With LAK, we obtain for Sc substituting for Ta in TaCr2 (space group Fd-3m) (1 in 8) a D(E) averaged from about 0.4 eV below to about 0.4 eV above E_F of 0.713 states/eV per atom. With DFT (LDA), we obtain for the (001) face of AgNiO2 (space group #15) (9.9 Å thin film) a work function Φ of 5.10 eV. Calculations on SrIn2SnO6 (space group #148) with DFT (r2SCAN) yield a formation energy from the elements of -2.10 eV/atom. With DFT (LDA), we obtain for Mg2FeCo3 (space group #166) a D(E) averaged from about 0.4 eV below to about 0.4 eV above E_F of 1.212 states/eV per atom, a spin polarization ratio near the Fermi energy of -36.77 % and a largest atomic spin magnetic moment of 1.940 μB.